Computed values

| Formula | System | Functional | Remark | Result |
|---|---|---|---|---|
| surface reaction NH2NH_ads → NHNH_ads + H_ads on single-crystal Ru(10-11) | - | r2SCAN+rVV10//rev-vdW-DF2 | not checked against measurements | ΔE_rxn (species adsorbed separately) -0.74 eV |
| reaction N2H4* → 2 NH2* on Mo(110) precovered with 1.1 PhEt per nm² | 1.75 nm² cell, PhEt: ethylbenzene | RPBE//rev-vdW-DF2 | not checked against measurements | ΔE_rxn (species adsorbed separately) -2.65 eV |
| OH-terminated amorphous SiO2 (4.1 OH nm⁻²) | reaction [C7H17NO2Si]H* + MoCl5 → [C7H17NO2Si]MoCl4* + HCl at a full inhibitor layer of (3-aminopropyl)triethoxysilane (bound by APTES + H* → SiC7H18NO2* + C2H6O; 1.4 per nm²), supercell area of 1.45 nm² | r2SCAN+rVV10 | not checked against measurements; one patch of a glass that a learned potential made; the separated products may be too high; the slab has a lower form | ΔE, separated reactants → separated products -0.29 eV |
| 2×1-reconstructed Si(001), otherwise H-terminated | reaction Si2H5* + H* → SiH2* + SiH4(g) (elimination from an adsorbed fragment; the group's SiH3 leaves with the other site's H, and its Si atom bonds to that site) at the two atoms of one dimer (Ge-Si2H5 and Ge-H), surface supercell of 2.36 nm² | r2SCAN+rVV10 | not checked against measurements | reaction energy to the separated products 1.18 eV; reaction energy to the adsorbed products, before desorption 0.96 eV; desorption energy of the gas-phase product 0.22 eV |
| CCC* + C* formation from the star isomer of C4* on the (111) surface of iridium | star-C4: three bare carbon atoms around a fourth | rev-vdW-DF2 | not checked against measurements | ΔE_rxn (species adsorbed separately) -0.29 eV |
| OH-terminated amorphous HfO2 (6.7 OH nm⁻²) | reaction O-H* + Hf(MeCp)2Me(OMe) → O-Hf(MeCp)2Me* + MeOH (Hf(MeCp)2Me(OMe) = methoxo(methyl)bis(methylcyclopentadienyl)hafnium) at a full inhibitor layer of butanethiol (bound by BuSH + OH* → C4H9S* + H2O; 3.3 per nm²), supercell area of 1.19 nm² | HSE06-D3(BJ)//r2SCAN+rVV10 | not checked against measurements; a surface atom is drawn up, over an unknown barrier; one patch of a glass that a learned potential made; other bonds change too; the separated products may be too high | ΔE, separated reactants → separated products 0.37 eV |